Simulation summary

ordered In$_{0.25}$Ga$_{1.25}$Al$_{0.5}$O$_{3}$ (space group P1, triclinic) by LDA (remark: doubtful: it includes the strain energy of another functional's geometry) -> E$_{f}$ -2.36 eV per atom
Mn-Fe compound Mn$_{2}$Fe$_{3}$ (space group C2/m, monoclinic) by RPA@PBEsol (remark: doubtful: it includes the strain energy of another functional's geometry) -> E$_{f}$ 0.12 eV per atom
S2 Te1 Zn3 (space group R3m, rhombohedral) by PET-OMAD-S (machine-learned potential) -> E$_{f}$ -0.62 eV per atom
H1 K1 Se1 (space group R3m, rhombohedral) by MACE-MPA-0 (machine-learned potential) -> E$_{f}$ -0.75 eV per atom [measured: H1 K1 Se1 (R-3m): formation enthalpy -35.9 kcal/mol (298 K)]
aluminum carbide Al$_{3}$C (space group R$\bar{3}$m, rhombohedral) by PET-OMat-S (machine-learned potential) -> E$_{f}$ -0.02 eV per atom
Cu2Al2STe3 (space group C2) by r2SCAN+D3(BJ)-ATM (remark: doubtful: it includes the strain energy of another functional's geometry) -> E$_{f}$ -0.52 eV per atom
yttrium vanadium copper telluride YVCu$_{2}$Te$_{4}$ (space group P2/m, monoclinic) by PBEsol -> E$_{f}$ -0.45 eV per atom
ordered Cd$_{0.25}$Zn$_{0.75}$Se$_{0.75}$Te$_{0.25}$ (space group R3m, rhombohedral) by revTPSS -> E$_{f}$ -0.52 eV per atom